Simulation summary

R8 Si(11-20) surface, 11.7 Å thick hydrogen-passivated film; r2SCAN; distance between the film's outermost nuclei other than H 11.51 Å; shortest distance between two atoms other than H 2.312 Å
orthorhombic ordered Si0.5Ge0.5(1 0 0) surface (Pmma), 5.9 Å thick hydrogen-passivated film; PBE; distance between the film's outermost nuclei other than H 3.942 Å; shortest distance between two atoms other than H 2.357 Å